Calculated properties

Antisite lithium on the strontium sublattice in tetragonal Li₂SrGeS₄ (I4̄2m, no. 121) was studied in r2SCAN with HSE06 band edges, where its free-to-bound emission linewidth at 300 K (electron capture in charge state 0) equals 0.45 eV. Interstitial O in LaVO4 (P21/c) was studied in r2SCAN with HSE06 band edges (remark: further charges may be stable), where its photoluminescence linewidth at 300 K for recombination of a valence-band hole with the defect in charge state -2 equals 0.70 eV.